First-principles data

[rev-vdW-DF2] adsorbed SiH2I2 on bare Al(111), coverage 0.91 per nm², intact: shortest bond from adsorbate I to surface Al = 2.76 Å